compound, symmetry, system, functional, remark, result
gas-phase dissociation InCl(NEt2)⁺ → In(NEt2)⁺ + Cl, -, -, ωB97M-V//ωB97X-D3(BJ), not checked against measurements; the ion is at best metastable, 0 K dissociation energy 2.31 eV
amorphous InGaZnO4 of low density (5.24 g/cm³), -, "Zn atom (bonded to 4 O at 1.88 to 2.17 Å), defect-free, quenched sample 7", LAK on r2SCAN geometries, such values missed their lab check; a learned potential made the glass, ⁶⁷Zn quadrupolar coupling constant C_Q -24.5 MHz
gas-phase addition reaction of MoO2I2 with H2O giving MoO(OH)2I2, -, -, r2SCAN-D4//ωB97X-D3(BJ), not checked against measurements, enthalpy barrier at 298 K with respect to the free reactants on the singlet potential energy surface 57.2 kJ mol⁻¹
cleavage of the Si–C bond in Si(OH)F2-CH2SiH3 (model cluster for SiC or SiCO) by aqueous HF2⁻, -, "3 extra explicit H2O, [etchant] = 1 M, associative pathway", r2SCAN-D4/SMD//B3LYP-D4, "this method missed its lab check; B3LYP-D4 and ωB97M-V disagree, so the saddle may be misplaced", maximum Gibbs energy rise from the reactants or any minimum to a later transition state at 25 °C 93.7 kJ mol⁻¹; log10 of the pseudo-first-order Eyring rate constant per bond in s⁻¹ at 25 °C and 1 mol/L etchant -3.6
amorphous ternary oxide containing indium and zinc in a mole ratio of 1 to 3, -, "Zn atom (bonded to 4 O; 3.24 Å from the defect) at interstitial H (charge -1; as H on metal; nearest metals Zn at 1.7 Å, Zn at 1.7 Å, Zn at 2.6 Å, In at 3.0 Å and Zn at 3.1 Å)", LAK on r2SCAN geometries, such values missed their lab check; a learned potential made the glass; usually not the lowest form at this charge; includes a lasting rearrangement of the glass, ⁶⁷Zn quadrupolar coupling constant C_Q 20.8 MHz
the gas-phase reaction MoCpMe(CO)3 + NH3 → MoMe(NH2)(CO)3 + CpH, -, -, ωB97M(2)//PBE0-D3(BJ), not checked against measurements; the saddle lies below the separated products; the barrier from the reactants' complex may be much higher, "Δ‡H (one step, 298 K, from separated reactants) 233.9 kJ mol⁻¹"
cubic Al-Sc compound Al3Sc, "Pm-3m, #221", "isolated 1.18 nm thick (111) slab, thickness: 5 atomic layers, adsorbate: N (ordered, top side only), coverage: 3.5 atoms/nm²", r²SCAN, -, vertical distance of nitrogen above the slab's uppermost atom 0.66 angstrom; d_min(N_ads–Al) 1.82 angstrom; d_min(N_ads–Sc) 1.98 angstrom
adsorbate-free Ag(111) surface, -, "ordered monolayer of the phosphonic acid C8H19O3P (R-PO(OH)2 → RPO3H* + ½ H2, R = octyl), molecules packed at 3.47 per nm², 1 to a cell", optB88-vdW on rev-vdW-DF2 geometries, not checked against measurements; noisy by about 0.05 eV, Φ_bare 4.82 eV
rutile TiO2, -, "(111) film strained 50% of the way to the lattice of IrO2, space group C2/m", HSE06 on r2SCAN+rVV10 geometries, not checked against measurements; its symmetry isn't settled, theoretical energy gap 3.43 eV
interface between two B20 CoSi(001) slabs with 2.6 interfacial O atoms per nm², -, "bottom-up layer sequence, 0° between close-packed rows", r²SCAN, an idealized interface, "average Bader charge of O atoms in the interlayer -1.65 e; min. O-Si interatomic distance, d_min 1.69 angstrom; min. O-Co interatomic distance, d_min 1.97 angstrom"
polar o-ZrO2 with 6.25% of the cations replaced by Ti, -, "-1% biaxially strained (111) film, disorder represented by a single Zr30Ti2O64 SQS, concerted polarization flip, polar and spacer layers exchanging roles", DFT-LDA, the same calculation in r2SCAN+rVV10 missed its lab check; real films switch at far lower fields, "forward intrinsic coercive field (maximum-slope estimate from the switching path) 10.5 MV/cm; homogeneous-switching coercive field from the path's steepest slope, backward 10.5 MV/cm"
a-SiO2 with OH coverage of 4.1 nm⁻², -, "surface Si atom (bonded to 4 O, and to N of the adsorbate; 1.5 Å below the adsorbate-free surface's top heavy atom) beside intact adsorbed Al(NMe2)3, at a coverage of 0.69/nm²", PBEsol ΔSCF on r2SCAN+rVV10 geometries, "its lab check passed, but had no case like this; one small patch, and a learned potential made the glass; the surface is metastable, as it has a lower form; at best metastable, as a reacted form is lower", silicon 2p3/2 ionisation energy referred to the adsorbate-free surface's vacuum level after calibration against a single measured line 108.38 eV; silicon 2p3/2 core-electron binding energy shift (ΔCEBE) from the same level in the substrate -0.21 eV
SiC* on Ir(111), -, -, optB88-vdW//rev-vdW-DF2, the same calculation in rev-vdW-DF2 missed its lab check, E_f [CH4(g)/SiH4(g)/H2(g) reference] 0.54 eV
4H-CSi, -, "Zn_C, 4H, hexagonal carbon site, -1 charge state with 1 unpaired electron, defect density 1e20 cm⁻³, electron-phonon scattering neglected, isotropic average", PBEsol (partly with r2SCAN force constants) + T-matrix and Boltzmann transport, "the same calculation in r2SCAN missed its lab check on dopants that give free carriers; the defect's scattering is probably a little low; leaves out scattering by the defect's spin or reorientation; rough, as its electronic state depends on the k-points; sensitive to a small gap between the defect's levels", phonon thermal conductivity at 200 K 157 W/m·K; phonon thermal conductivity at 400 K 85.5 W/m·K; phonon thermal conductivity at 600 K 63.4 W/m·K
CH3O(ads) → CH3(ads) + O(ads) on NiSi(111) with mixed Ni/Si termination, -, -, rev-vdW-DF2, -, "breaking C-O bond distance at the TS 2.21 angstrom; modulus of the imaginary harmonic frequency of the transition structure on a rigid slab 296 cm⁻¹; Q_ads^TS (Bader, net) -1.34 e; zero-point energy contribution to the forward activation barrier -0.14 eV"
acetic acid adsorbed on bare β-Si3N4(0001), -, "coverage 0.67 per nm², intact", r2SCAN+rVV10, "the surface is metastable, as it has a lower form; at best metastable, as a reacted form is lower in r2SCAN+rVV10", surface deformation energy 1.07 eV; E_def(adsorbate) 2.48 eV; adsorbate-surface interaction energy E_int at the adsorbed geometry -6.42 eV; non-local dispersion part of the adsorption energy -0.33 eV
an As dangling bond (backed by two Ga) with added Cl near the interface of Al2O3 on As-terminated GaAs(001), -, "0.7 Å into the GaAs from interface 1, the upper As-terminated (001) face of GaAs against Al2O3", HISS, "one site in one model; the site was built around H, so may be tight; a lower structure may be missing; the passivant doesn't stay bonded at the defect; the defect moves or rebonds away from this site; not checked against measurements", energy gain on capture of a free Cl atom (positive if bound) without change of the charge state 0 3.92 eV; energy released on binding a free Cl atom when E_F lies at the top of the GaAs valence band 2.71 eV; energy released on binding a free Cl atom with the Fermi level in the middle of the GaAs band gap 3.52 eV; energy released on binding a free Cl atom with the Fermi level at the bottom of the GaAs conduction band 3.15 eV
gaseous WS2, -, name: tungsten disulfide, PBE0-D3(BJ)//ωB97X-D3(BJ), not checked against measurements; a ground state's spin is unsure, vertical IE 8.25 eV; IE_ad 8.09 eV; vertical electron affinity 2.22 eV; adiabatic EA 2.51 eV
α-Al2O3, -, "V_Al, charge -1, spin 1, about C1 symmetry, nucleus: O with 3 Al at 1.76 to 1.86 Å, 2.82 Å from the atom with the most spin", r2SCAN on HSE06 geometries, -, electric quadrupole interaction constant eQV_zz/h of O-17 2.05 MHz; N↑ − N↓ in the atom's Voronoi cell 0.053 electrons
the reactant complex of the gas-phase silylation AlF3 + SiH4 → Al(SiH3)F2 + HF, -, singlet, ωB97X-D3(BJ), -, r_H–F (bond formed during the reaction) 2.59 angstrom; Mayer bond order of the H–F bond formed in the reaction 0.00
gaseous ZrO(OH), -, name: hydroxooxozirconium, binary-encounter-Bethe (BEB) theory on Hartree-Fock orbitals with an ωB97M-V threshold, not checked against measurements; Hartree-Fock's electronic state may differ from DFT's, peak total electron-impact ionisation cross-section 7.87 Å²; electron kinetic energy at the ionisation cross-section peak (E_peak) 78 eV
tetragonal zirconium nickel silicide ZrNi2Si2, "I4/mmm, #139", DFT-r2SCAN optimised crystal structure, GGA-PBEsol, -, "ρ₀λ product along a (constant mean free path approximation) 11.5 ×10⁻¹⁶ Ω m²; (ρ₀λ)_c, constant mean free path 7.27 ×10⁻¹⁶ Ω m²; resistivity × mean free path (constant MFP, based on direction-averaged conductivity) 9.64 ×10⁻¹⁶ Ω m²"
SiIOC(CH3)(CHC(CH3)(O))* → SiOC(CH3)(CHC(CH3)(O))* + I* on the Ru/Si-terminated (110) surface of CsCl-type RuSi, -, -, r2SCAN+rVV10//rev-vdW-DF2, the same calculation in rev-vdW-DF2 missed its lab check, "intrinsic activation energy of the surface step, from the adsorbed reactant 0.55 eV"
bare Cu(111) slab, -, surface Cu atom (bonded to 12 Cu; 2.0 Å below the surface's top heavy atom; one of 16 alike), RPBE ΔSCF on r2SCAN+rVV10 geometries, -, "Cu 2p3/2 binding energy (referenced to the Fermi level, calibrated to one measured line) 932.78 eV; copper 2p3/2 core-electron binding energy shift (ΔCEBE) from the same level in the substrate -0.03 eV"